{"formula": "yttrium indium oxide YIn7O12", "sg": "R3, No. 146", "xc": "r²SCAN", "mass per unit volume [g/cm3]": 6.94, "energy above the lowest-energy combination of other phases [meV atom⁻¹]": 33, "cohesive energy of the solid [eV atom⁻¹]": 4.82}
{"formula": "Ca3MoO6", "sg": "R-3", "xc": "r2SCAN+rVV10", "mass per unit volume [g/cm3]": 3.80, "energy above the lowest-energy combination of other phases [meV atom⁻¹]": 2, "cohesive energy of the solid [eV atom⁻¹]": 5.95}
{"formula": "In3Se3S", "sg": "P-3m1", "xc": "r2SCAN+rVV10", "mass per unit volume [g/cm3]": 5.62, "energy above the lowest-energy combination of other phases [meV atom⁻¹]": 28, "cohesive energy of the solid [eV atom⁻¹]": 3.38}
{"formula": "Sr5Rh16O32", "sg": "P2/m", "xc": "r²SCAN", "mass per unit volume [g/cm3]": 5.85, "energy above the lowest-energy combination of other phases [meV atom⁻¹]": 23, "cohesive energy of the solid [eV atom⁻¹]": 4.91, "DOS at the Fermi level [per eV per atom]": 0.37}